Computed values

## low-density SiO2 glass, one CH4 molecule, at the migration bottleneck of one glass model, inside a ring with 9 Si and 9 O members, centred 2.6 Å from the nearest atom before gas insertion, tightest contact 2.38 Å from guest H to host O
r²SCAN on r²SCAN+rVV10 geometries results
remark: not checked against measurements; the glass is a bond-switching model
activation energy for permeation, from the gas phase to the top of the easiest path through the glass: 0.41 eV
diffusion barrier (highest point on the lowest-barrier path through the glass, relative to the lowest-energy site): 0.48 eV